Simulation summary

amorphous mixed oxide of indium, gallium and zinc in the atomic proportions 3:1:1, In atom (bonded to 5 O; 3.74 Å from the defect) at an O vacancy holding one H (charge -1; as H on metal; the missing O was bonded to 2 In and 2 Zn; nearest metals Ga at 1.6 Å, In at 1.6 Å, Zn at 2.1 Å, Ga at 3.2 Å and Zn at 3.4 Å) by r2SCAN (remark: such values missed their lab check, which had only other elements; a learned potential made the glass; it may ionize in a larger cell; metals trap two of the electrons, and in HSE06 such forms are almost never as stable as charge +1) => ¹¹⁵In nuclear quadrupole coupling constant (C_Q) 317 MHz, ηQ 0.85
amorphous In-Zn oxide (In:Zn = 1:1), In atom (bonded to 6 O at 2.06 to 2.38 Å), defect-free, quenched sample 1 by LAK on r²SCAN geometries (remark: such values missed their lab check, which had only other elements; a learned potential made the glass; the sign means little, as η is near 1) => ¹¹⁵In nuclear quadrupole coupling constant (C_Q) -68 MHz
amorphous-phase InGaZnO4, In atom (bonded to 6 O; 3.66 Å from the defect) at an O vacancy holding one H (charge -1; as H on metal; the missing O was bonded to 1 In, 2 Ga and 1 Zn; nearest metals Ga at 1.8 Å, Ga at 2.1 Å, In at 2.3 Å, Zn at 2.4 Å and In at 3.7 Å) by r2SCAN (remark: such values missed their lab check, which had only other elements; a learned potential made the glass; metals trap two of the electrons, and in HSE06 such forms are almost never as stable as charge +1; the sign means little, as η is near 1) => ¹¹⁵In nuclear quadrupole coupling constant (C_Q) 216 MHz, ηQ 0.93
amorphous-phase In2O3, In atom (bonded to 6 O at 2.16 to 2.30 Å), quenched sample no. 1, free of defects by LAK on r²SCAN geometries (remark: such values missed their lab check, which had only other elements; a learned potential made the glass) => ¹¹⁵In nuclear quadrupole coupling constant (C_Q) -124 MHz
amorphous mixed oxide of indium, gallium and zinc in the atomic proportions 10:1:1, In atom (bonded to 6 O; 2.56 Å from the defect) at interstitial H (charge -1; as a hydroxyl; nearest metals In at 2.6 Å, Zn at 2.6 Å, In at 2.7 Å, In at 2.8 Å and Zn at 2.9 Å) by LAK on r²SCAN geometries (remark: such values missed their lab check, which had only other elements; a learned potential made the glass; it may ionize in a larger cell; metals trap two of the electrons, and in HSE06 such forms are almost never as stable as charge +1) => ¹¹⁵In nuclear quadrupole coupling constant (C_Q) 137 MHz
non-crystalline In-Ga oxide of metal composition In:Ga = 3:1, In atom (bonded to 6 O; 2.36 Å from the defect) at an O vacancy (charge +2; the missing O was bonded to 4 In and 1 Ga; nearest metals Ga at 2.2 Å, In at 2.2 Å, In at 2.4 Å, In at 2.5 Å and In at 2.6 Å) by LAK on r²SCAN geometries (remark: such values missed their lab check, which had only other elements; a learned potential made the glass; includes a lasting rearrangement of the glass) => ¹¹⁵In nuclear quadrupole coupling constant (C_Q) 110 MHz
amorphous In-Ga-Zn oxide (In:Ga:Zn = 1:1:2), In atom (bonded to 5 O; to 6 O without the defect; 3.69 Å from the defect) at interstitial H (charge -1; as a hydroxyl; nearest metals Zn at 2.5 Å, Zn at 2.6 Å, Ga at 2.9 Å, In at 3.4 Å and Ga at 3.5 Å) by LAK on r²SCAN geometries (remark: such values missed their lab check, which had only other elements; a learned potential made the glass; metals trap two of the electrons, and in HSE06 such forms are almost never as stable as charge +1) => ¹¹⁵In nuclear quadrupole coupling constant (C_Q) -136 MHz
non-crystalline In-Ga oxide of metal composition In:Ga = 2:1, In atom (bonded to 6 O; 3.93 Å from the defect) at interstitial H (charge +1; as a hydroxyl; nearest metals Ga at 2.5 Å, Ga at 2.6 Å, Ga at 2.6 Å, In at 2.8 Å and In at 2.9 Å) by r2SCAN (remark: such values missed their lab check, which had only other elements; a learned potential made the glass) => ¹¹⁵In nuclear quadrupole coupling constant (C_Q) -219 MHz, ηQ 0.28
amorphous mixed oxide of indium, gallium and zinc in the atomic proportions 2:1:1, In atom (with a share of the trapped electrons; neighbours O at 2.08, 2.19, 2.29, 2.49 and 2.51 Å; nearest metal Ga at 2.62 Å; 2.97 Å from the defect) at interstitial H (charge -1; as a hydroxyl; nearest metals In at 2.8 Å, In at 2.8 Å, In at 2.9 Å, In at 3.0 Å and In at 3.1 Å) by r2SCAN (remark: such values missed their lab check, which had only other elements; a learned potential made the glass; it may ionize in a larger cell; metals trap two of the electrons, and in HSE06 such forms are almost never as stable as charge +1; includes a lasting rearrangement of the glass) => ¹¹⁵In nuclear quadrupole coupling constant (C_Q) -380 MHz, ηQ 0.22
amorphous mixed oxide of indium, gallium and zinc in the atomic proportions 5:1:3, In atom (bonded to 5 O; 3.51 Å from the defect) at interstitial H (charge +1; as a hydroxyl; nearest metals Zn at 2.4 Å, In at 2.6 Å, Ga at 2.6 Å, In at 2.8 Å and In at 3.1 Å) by LAK on r²SCAN geometries (remark: such values missed their lab check, which had only other elements; a learned potential made the glass) => ¹¹⁵In nuclear quadrupole coupling constant (C_Q) -164 MHz
amorphous mixed oxide of indium, gallium and zinc in the atomic proportions 1:2:1, In atom (bonded to 5 O; 3.90 Å from the defect) at an O vacancy holding one H (charge +1; as H on metal; the missing O was bonded to 3 In and 1 Ga; nearest metals In at 1.9 Å, In at 2.5 Å, In at 2.6 Å, Ga at 2.7 Å and Zn at 3.0 Å) by LAK on r²SCAN geometries (remark: such values missed their lab check, which had only other elements; a learned potential made the glass; includes a lasting rearrangement of the glass) => ¹¹⁵In nuclear quadrupole coupling constant (C_Q) -212 MHz
non-crystalline In-Zn oxide of metal composition In:Zn = 5:1, In atom (bonded to 4 O at 2.01 to 2.13 Å), quenched sample no. 1, free of defects by LAK on r²SCAN geometries (remark: such values missed their lab check, which had only other elements; a learned potential made the glass) => ¹¹⁵In nuclear quadrupole coupling constant (C_Q) 307 MHz
amorphous mixed oxide of indium, gallium and zinc in the atomic proportions 2:2:1, In atom (bonded to 6 O; 3.87 Å from the defect) at interstitial H (charge -1; as H on metal; nearest metals In at 1.8 Å, In at 2.0 Å, Ga at 2.8 Å, In at 3.1 Å and Zn at 3.2 Å) by r2SCAN (remark: such values missed their lab check, which had only other elements; a learned potential made the glass; usually not the lowest form at this charge) => ¹¹⁵In nuclear quadrupole coupling constant (C_Q) 264 MHz, ηQ 0.31